Formula & Symmetry & System & Theory & Remark & Result \\
\hline
beta-Ga$_{2}$O$_{3}$ & C2/m & substitutional cobalt on the gallium site, Ga(oct) site, charge state 0, [defect] = 1 × 10²⁰ cm⁻³ & r2SCAN + T-matrix and Boltzmann transport & this method missed its lab check; the longest shear waves are probably too slow & mean phonon scattering rate at 1 THz due solely to defect-induced IFC changes 0.058 ns⁻¹ \\
3C-SiC & - & substitutional iridium on the silicon site, defect charge +1, concentration 1e20 cm⁻³, carrier-phonon scattering not included & HSE06 (partly with r2SCAN force constants) + T-matrix and Boltzmann transport & the same calculation in r2SCAN missed its lab check on dopants that give free carriers; the defect's scattering is probably a little low; from a small supercell, whose images affect the defect strongly & mean phonon scattering rate at 2 THz due solely to defect-induced IFC changes 0.029 ns⁻¹; mean phonon scattering rate at 3 THz due solely to defect-induced IFC changes 0.17 ns⁻¹; mean phonon scattering rate at 4 THz due solely to defect-induced IFC changes 0.62 ns⁻¹; mean phonon scattering rate at 6 THz due solely to defect-induced IFC changes 6.0 ns⁻¹; mean phonon scattering rate at 8 THz due solely to defect-induced IFC changes 97 ns⁻¹; mean phonon scattering rate at 12 THz due solely to defect-induced IFC changes 46 ns⁻¹ \\
ZnInGaO$_{4}$ & R3m & substitutional sodium on the gallium site, ordered approximant, net defect charge -2 e, 1×10²⁶ defects/m³, e-ph scattering omitted & r2SCAN + T-matrix and Boltzmann transport & this method missed its lab check on dopants that give free carriers; the defect's scattering is probably a little low; the real, disordered material conducts heat much less well & mean phonon scattering rate at 0.5 THz due solely to defect-induced IFC changes 0.024 ns⁻¹; mean phonon scattering rate at 1 THz due solely to defect-induced IFC changes 0.37 ns⁻¹; mean phonon scattering rate at 1.5 THz due solely to defect-induced IFC changes 1.9 ns⁻¹; mean phonon scattering rate at 2 THz due solely to defect-induced IFC changes 14 ns⁻¹; mean phonon scattering rate at 3 THz due solely to defect-induced IFC changes 65 ns⁻¹; mean phonon scattering rate at 4 THz due solely to defect-induced IFC changes 74 ns⁻¹ \\
bixbyite In2O3 & Ia-3 & Sc on In's site, C2-symmetric In site, neutral, 1e20 defects/cm³ & PBEsol (partly with r2SCAN force constants) + T-matrix and Boltzmann transport & the same calculation in r2SCAN missed its lab check & mean phonon scattering rate at 0.5 THz due solely to defect-induced IFC changes 0.00049 ns⁻¹; mean phonon scattering rate at 1 THz due solely to defect-induced IFC changes 0.011 ns⁻¹; mean phonon scattering rate at 1.5 THz due solely to defect-induced IFC changes 0.078 ns⁻¹; mean phonon scattering rate at 2 THz due solely to defect-induced IFC changes 0.33 ns⁻¹; mean phonon scattering rate at 3 THz due solely to defect-induced IFC changes 1.7 ns⁻¹; mean phonon scattering rate at 4 THz due solely to defect-induced IFC changes 3.9 ns⁻¹ \\
3C-GaP & - & substitutional tungsten on the gallium site, defect charge -1, concentration 1e20 cm⁻³, carrier-phonon scattering not included & r2SCAN + T-matrix and Boltzmann transport & this method missed its lab check on dopants that give free carriers; the defect's scattering is probably a little low & mean phonon scattering rate at 0.5 THz due solely to defect-induced IFC changes 0.0027 ns⁻¹; mean phonon scattering rate at 1 THz due solely to defect-induced IFC changes 0.039 ns⁻¹; mean phonon scattering rate at 1.5 THz due solely to defect-induced IFC changes 0.20 ns⁻¹; mean phonon scattering rate at 2 THz due solely to defect-induced IFC changes 1.2 ns⁻¹; mean phonon scattering rate at 3 THz due solely to defect-induced IFC changes 23 ns⁻¹ \\
zinc-blende GaAs & F-43m & substitutional tin on the arsenic site, defect charge -1, concentration 1e20 cm⁻³, carrier-phonon scattering not included & HSE06 (partly with r2SCAN force constants) + T-matrix and Boltzmann transport & the same calculation in r2SCAN missed its lab check on dopants that give free carriers; the defect's scattering is probably a little low & mean phonon scattering rate at 0.5 THz due solely to defect-induced IFC changes 0.0070 ns⁻¹; mean phonon scattering rate at 1 THz due solely to defect-induced IFC changes 0.14 ns⁻¹; mean phonon scattering rate at 1.5 THz due solely to defect-induced IFC changes 1.3 ns⁻¹; mean phonon scattering rate at 2 THz due solely to defect-induced IFC changes 24 ns⁻¹; mean phonon scattering rate at 3 THz due solely to defect-induced IFC changes 25 ns⁻¹; mean phonon scattering rate at 4 THz due solely to defect-induced IFC changes 0.78 ns⁻¹ \\
diamond cubic Si & Fd-3m & substitutional yttrium, charge state -1, off-center Y, free-carrier scattering neglected, defect concentration 1×10²⁰ cm⁻³ & PBEsol (partly with r2SCAN force constants) + T-matrix and Boltzmann transport & the same calculation in r2SCAN missed its lab check on dopants that give free carriers; from a small supercell, whose images affect the defect strongly; rough, as it relaxed to another structure than r2SCAN's; that move may be an artifact of one k-point; rough, as its distortion may be an artifact of one k-point & mean phonon scattering rate at 1 THz due solely to defect-induced IFC changes 0.93 ns⁻¹; mean phonon scattering rate at 1.5 THz due solely to defect-induced IFC changes 7.3 ns⁻¹; mean phonon scattering rate at 2 THz due solely to defect-induced IFC changes 190 ns⁻¹; mean phonon scattering rate at 3 THz due solely to defect-induced IFC changes 240 ns⁻¹; mean phonon scattering rate at 4 THz due solely to defect-induced IFC changes 180 ns⁻¹; mean phonon scattering rate at 6 THz due solely to defect-induced IFC changes 160 ns⁻¹ \\
alpha-Ge & - & substitutional boron, defect charge -1, concentration 1e20 cm⁻³, carrier-phonon scattering not included & HSE06 (partly with r2SCAN force constants) + T-matrix and Boltzmann transport & the same calculation in r2SCAN missed its lab check on dopants that give free carriers; from a small supercell, whose images affect the defect strongly & mean phonon scattering rate at 0.5 THz due solely to defect-induced IFC changes 0.0023 ns⁻¹; mean phonon scattering rate at 1 THz due solely to defect-induced IFC changes 0.044 ns⁻¹; mean phonon scattering rate at 1.5 THz due solely to defect-induced IFC changes 0.39 ns⁻¹; mean phonon scattering rate at 2 THz due solely to defect-induced IFC changes 5.3 ns⁻¹; mean phonon scattering rate at 3 THz due solely to defect-induced IFC changes 41 ns⁻¹; mean phonon scattering rate at 4 THz due solely to defect-induced IFC changes 58 ns⁻¹ \\
alpha-Al$_{2}$O$_{3}$ & R-3c & substitutional barium on the aluminum site, charge state -1, off-center Ba, free-carrier scattering neglected, defect concentration 1×10²⁰ cm⁻³ & HSE06 (partly with r2SCAN force constants) + T-matrix and Boltzmann transport & the same calculation in r2SCAN missed its lab check on dopants that give free carriers; the defect's scattering is probably a little low & mean phonon scattering rate at 2 THz due solely to defect-induced IFC changes 0.95 ns⁻¹; mean phonon scattering rate at 3 THz due solely to defect-induced IFC changes 4.6 ns⁻¹; mean phonon scattering rate at 4 THz due solely to defect-induced IFC changes 15 ns⁻¹; mean phonon scattering rate at 6 THz due solely to defect-induced IFC changes 140 ns⁻¹; mean phonon scattering rate at 8 THz due solely to defect-induced IFC changes 210 ns⁻¹; mean phonon scattering rate at 12 THz due solely to defect-induced IFC changes 260 ns⁻¹ \\
rock-salt MgO & - & substitutional yttrium on the magnesium site, defect charge +1, concentration 1e20 cm⁻³, carrier-phonon scattering not included & r2SCAN + T-matrix and Boltzmann transport & this method missed its lab check on dopants that give free carriers; the defect's scattering is probably a little low & mean phonon scattering rate at 2 THz due solely to defect-induced IFC changes 0.11 ns⁻¹; mean phonon scattering rate at 3 THz due solely to defect-induced IFC changes 0.64 ns⁻¹; mean phonon scattering rate at 4 THz due solely to defect-induced IFC changes 2.6 ns⁻¹; mean phonon scattering rate at 6 THz due solely to defect-induced IFC changes 17 ns⁻¹; mean phonon scattering rate at 8 THz due solely to defect-induced IFC changes 78 ns⁻¹; mean phonon scattering rate at 12 THz due solely to defect-induced IFC changes 180 ns⁻¹ \\
zinc-blende BN & - & substitutional chlorine on the nitrogen site, defect charge +2, concentration 1e20 cm⁻³, carrier-phonon scattering not included & r2SCAN + T-matrix and Boltzmann transport & this method missed its lab check on dopants that give free carriers; the defect's scattering is probably a little low & mean phonon scattering rate at 3 THz due solely to defect-induced IFC changes 0.039 ns⁻¹; mean phonon scattering rate at 4 THz due solely to defect-induced IFC changes 0.13 ns⁻¹; mean phonon scattering rate at 6 THz due solely to defect-induced IFC changes 0.75 ns⁻¹; mean phonon scattering rate at 8 THz due solely to defect-induced IFC changes 2.7 ns⁻¹; mean phonon scattering rate at 12 THz due solely to defect-induced IFC changes 18 ns⁻¹; mean phonon scattering rate at 16 THz due solely to defect-induced IFC changes 73 ns⁻¹ \\
rutile SnO$_{2}$ & P4$_{2}$/mnm & substitutional titanium on the tin site, charge state 0, 1×10²⁰ defects per cm³ & PBEsol (partly with r2SCAN force constants) + T-matrix and Boltzmann transport & the same calculation in r2SCAN missed its lab check & mean phonon scattering rate at 1.5 THz due solely to defect-induced IFC changes 0.11 ns⁻¹; mean phonon scattering rate at 2 THz due solely to defect-induced IFC changes 0.71 ns⁻¹; mean phonon scattering rate at 3 THz due solely to defect-induced IFC changes 36 ns⁻¹; mean phonon scattering rate at 4 THz due solely to defect-induced IFC changes 27 ns⁻¹; mean phonon scattering rate at 6 THz due solely to defect-induced IFC changes 18 ns⁻¹; mean phonon scattering rate at 8 THz due solely to defect-induced IFC changes 68 ns⁻¹ \\